Simulation summary

SevenNet-l3i5 (machine-learned potential) gives Li2AlGaI8 [C2] (-0.75% uniaxial strain along [001]) a volume of 44.4 Å³/atom.
PBEsol gives FrTl2NbSe4 [I-42m] an energy of formation of -0.69 eV/atom.
LDA predicts that ZnGa2S2Te2 [C2] has a mean electron mass of 0.22 m_e.
PET-OMAD-S (machine-learned potential) predicts that Sc₃AlN [Pm3̄m] (remark: without LO-TO splitting) has a top optical phonon of 509 cm-1.
r²SCAN+D3(BJ) predicts that Hf₂VC [P6₃/mmc] has a volume of 15.8 Å³/atom.
r²SCAN+rVV10 predicts that W₃SSe₅ [P3m1] has a density of states within about 0.2 eV of the Fermi level of 0.365 states/eV per atom, a shear modulus (Hill average) of 28.20 GPa, a Young's modulus (Hill average) of 69.82 GPa, an elastic constant C11 of 154.3 GPa, an elastic constant C12 of -2.77 GPa and an elastic constant C13 of 27.05 GPa.
SevenNet-l3i5 (machine-learned potential) predicts that Ba₂AgCuTe₂F₂ [P4̄m2] has a lowest optical phonon at the zone centre (negative if imaginary) of -44.50 cm⁻¹.
LDA predicts that Ti4AlSn [C2/m] has a density of states within about 0.2 eV of the Fermi level of 0.815 states/eV per atom.
HSE06 gives pyrochlore Lu₂V₂O₇ [Fd3̄m] (at 9 GPa) a volume of 10.6 Å³/atom.
TM gives Zr₆HfAl [P6̄m2] an energy of formation of -0.11 eV/atom.
HSE06 gives MgCd₂HgSe₄ [I4̄2m] (+1.2% biaxial strain in the (001) plane) a lowest optical phonon at the zone centre (negative if imaginary) of 39.12 cm⁻¹.
r2SCAN predicts that BaCu2GeS3Se [P1] (-2% biaxial strain in the (100) plane) has a volume of 22.5 Å³/atom.
r²SCAN+rVV10 gives ScHf₂Zr₂ [C2/m] a volume of 22.8 Å³/atom.
GFN1-xTB (tight binding) predicts that SiGe₄C [P3m1] has a volume of 20.4 Å³/atom.
MACE-MPA-0 (machine-learned potential) predicts that Ba₄PtP [P2/m] (+0.5% biaxial strain in the (010) plane) has a volume of 49.3 Å³/atom.
PBEsol gives La₃AlC [Pm3̄m] a density of states within about 0.2 eV of the Fermi level of 0.788 states/eV per atom, a shear modulus (Hill average) of 34.96 GPa, a Young's modulus (Hill average) of 87.73 GPa, an elastic constant C11 of 108.8 GPa, an elastic constant C12 of 34.98 GPa and an elastic constant C44 of 33.73 GPa.
PBEsol gives MgGeN2 [R-3m] a long-wavelength refractive index (mean over directions) of 2.495 and a birefringence (extraordinary less ordinary index) of -0.207.
PBEsol predicts that Co₃RhFe₂Ga₂ [Fmmm] has a net moment of 1.18 μB/atom.
PBEsol gives In₅SnBiSb₂Te [P1] an energy of formation of -0.05 eV/atom.
r²SCAN+D3(BJ) predicts that Ba₂CaZn₃O₃S₃ [R3] (-4.5% biaxial strain in the (0001) plane) has a mean electronic relative permittivity of 4.629, a long-wavelength refractive index (mean over directions) of 2.152 and a birefringence (extraordinary less ordinary index) of -0.154.
BLYP predicts that LaZnAsN [R3m] has a calculated band gap of 0.00 eV.
Measurements on Cu (Fm-3m) find a resistivity of 1.7 μΩ cm (fcc, bulk). r2SCAN gives Cu [Fm3̄m] a phonon-limited resistivity at 300 K of 1.7 μΩ cm.
r2SCAN gives V₅Mo₂ [I4/mmm] (at 5 GPa) (remark: without LO-TO splitting) a top optical phonon of 302 cm-1.
SevenNet-l3i5 (machine-learned potential) predicts that TiNiCuAl [F4̄3m] (at 8 GPa) (remark: without LO-TO splitting) has a top optical phonon of 308 cm-1.